DFT results

| formula | symmetry | case | method | result |
|---|---|---|---|---|
| monoclinic AlInSe2 | C2/c | - | r²SCAN+rVV10 | calculated VBM–CBM gap 1.38 eV |
| rhombohedral In4Zr9C6 | R-3m | - | r2SCAN | atomic volume 17.0 A^3/atom |
| monoclinic LiBiO4H2 | P21/c | - | r²SCAN+D4 | D_calc 6.27 g/cm³; decomposition energy ΔE_d (compound minus competing phases) -1 meV per atom |
| chalcopyrite AgGaSe2 | I-42d | (110) surface | r²SCAN+rVV10 | surface energy 0.46 J m-2 |
| hexagonal ZrNi2Si | P63/mmc | - | r²SCAN with the RPA's correction | RPA-corrected mean E_vac for a set of vacancies 1.99 eV |
| orthorhombic ZnSiN2 | - | - | r²SCAN+rVV10 | atomic volume 10.2 A^3/atom |
| tetragonal HgCu2SiSe4 | I-42m | - | HSE06 | calculated direct band gap 0.93 eV; calculated band gap including spin-orbit coupling 0.87 eV |
| rhombohedral TlSc3B5 | R-3m | - | r2SCAN | atomic volume 12.2 A^3/atom |